Simulation summary

K2MgCl2I2 (I4/mmm) | LDA | hole conductivity effective mass (directional harmonic mean) 0.902 m0 | shear modulus (VRH average) 11.93 GPa | E_Hill 30.78 GPa | elastic constant C11 50.22 GPa | elastic constant C12 18.22 GPa
InSnO3 (P-31m), -2.4% biaxial strain in the (0001) plane | PBEsol+D3 | volume 16.8 Å³ per atom
Fe5Pt4Ni (P4/mmm) | EAM (force field) | volume 12.5 Å³ per atom
Ba2AgSbO6 (I4/m), +1.2% uniaxial strain along [001] | r2SCAN | E_strained − E_unstrained 0.493 meV/atom | uniaxial stress σ (positive in tension) 0.916 GPa
Fe2PtAlC (P4/mmm) | r2SCAN | net spin moment 0.89 μB/atom
Rb2UBr6 (Fm-3m), +3% biaxial strain in the (001) plane | PBEsol | max. atomic spin moment m_s 1.920 Bohr magnetons | E_strained − E_unstrained 2.507 meV/atom | mean in-plane stress (negative in compression) 0.371 GPa
MnGa2Al6 (P-62c) | PET-OMat-S (machine-learned potential) (remark: doubtful: it relaxed to a cell whose proportions differ from the given one's by over 8%) | volume 15.7 Å³ per atom
Y2NiPtGa4Al8 (I4/mmm) | SevenNet-l3i5 (machine-learned potential) | softest optical mode frequency at q = 0 (negative if unstable) 45.40 cm-1